Calculated properties

1. K₂UBr₄F₂ (C2/m, no. 12): r²SCAN+U net spin moment 0.22 μB/atom
2. Mn₂Pd₃ (I4/mmm, no. 139): DFT (r2SCAN) net spin moment 0.00 μB/atom
3. SrPd₂F₈ (C2/m, no. 12): DFT (r2SCAN) net spin moment 0.00 μB/atom
4. Na₃Ac₃US₈ (R3̄m, no. 166): r²SCAN+rVV10 net spin moment 0.13 μB/atom
5. RhZr₃S₆ (R3̄, no. 148): DFT (r2SCAN) net spin moment 0.00 μB/atom
6. KPuO(PO₄) (C2/c, no. 15): DFT (r2SCAN) net spin moment 0.50 μB/atom
7. Y5Ta2O12 (C2/m): DFT (r2SCAN) net spin moment 0.00 μB/atom
8. La6CoAg2 (P21/c): DFT (r2SCAN) net spin moment 0.00 μB/atom